Within PBEsol, ZnYSbO (P4/nmm, No. 129) is found to have a wavenumber of the lowest-lying optical phonon at the Brillouin zone centre (negative if imaginary) of 57.69 cm-1.
Within r²SCAN, N substituting for As in SC16 GaAs (Pa-3) (1 in 16) is found to have a substitution energy E$_{sub}$ of 1.15 eV.
Within r2SCAN+SOC, a cadmium-on-aluminum substitution ($\mathrm{Cd_{Al}}$) in AlRuZr (P31m, No. 157) (1 of 9 replaced) (remark: doubtful: it includes the strain energy of another functional's geometry) is found to have a substitution energy E$_{sub}$ of 1.43 eV.
Within r²SCAN, the (110) surface of V3AsN (Cmcm) (5.9 Å film) is found to have an E$_{vac}$ − E$_F$ of 3.86 eV.